{"compound": "Zn at the Σ11 (113)[1-10] symmetric tilt grain boundary in fcc Cu", "system": "substituting on the most open Cu site, one solute atom per 0.85 nm²", "method": "r2SCAN meta-GGA", "remark": "this method missed its lab check", "energy of the segregated solute minus that of the solute on a substitutional site in bulk Cu [eV]": -0.08}